Simulation summary

pristine Ir(111), ordered monolayer of the carboxylic acid C12H22O2 (R-COOH → RCOO* + ½ H2, R = undec-10-enyl), 5.24 molecules per nm², 1 per cell / BEEF-vdW on rev-vdW-DF2 geometries (remark: not checked against measurements) / surface work function prior to functionalisation: 5.72 eV
pristine Al(111), ordered monolayer of the carboxylic acid C12H24O2 (R-COOH → RCOO* + ½ H2, R = undecyl), 3.63 molecules per nm², 1 per cell / optB88-vdW on rev-vdW-DF2 geometries (remark: not checked against measurements; noisy by about 0.05 eV) / surface work function prior to functionalisation: 4.23 eV
pristine Rh(111), ordered monolayer of the carboxylic acid C5H10O2 (R-COOH → RCOO* + ½ H2, R = butyl), 4.02 molecules per nm², 1 per cell / optB88-vdW on rev-vdW-DF2 geometries (remark: not checked against measurements; noisy by about 0.05 eV) / surface work function prior to functionalisation: 5.46 eV
pristine Ag(111), ordered monolayer of the phosphonic acid C6H7O3P (R-PO(OH)2 → RPO3* + H2, R = phenyl), 4.63 molecules per nm², 2 per cell / optB88-vdW on rev-vdW-DF2 geometries (remark: not checked against measurements; noisy by about 0.05 eV) / surface work function prior to functionalisation: 4.79 eV